Calculated properties

HfRuRhGa [No. 216] by r2SCAN → Re(ε) at 633 nm 8.5, imaginary permittivity ε″ at 633 nm 22
TaCrP [No. 129] by r2SCAN → Re(ε) at 633 nm 8.2, imaginary permittivity ε″ at 633 nm 27
V6AuGe [Pm-3] by r2SCAN → Re(ε) at 633 nm 1.5, imaginary permittivity ε″ at 633 nm 31
TiNbMn$_2$ [No. 123] by r2SCAN → Re(ε) at 633 nm 17, imaginary permittivity ε″ at 633 nm 30
LaMg$_4$Cu$_2$ [No. 65] by r2SCAN → Re(ε) at 633 nm -14, imaginary permittivity ε″ at 633 nm 15
TaReSi [No. 46] by r2SCAN → Re(ε) at 633 nm 19, imaginary permittivity ε″ at 633 nm 26
FeIr [I41/amd] by r2SCAN → Re(ε) at 633 nm -5.2, imaginary permittivity ε″ at 633 nm 44
YRuZn [Imma] by r2SCAN → Re(ε) at 633 nm -4.6, imaginary permittivity ε″ at 633 nm 23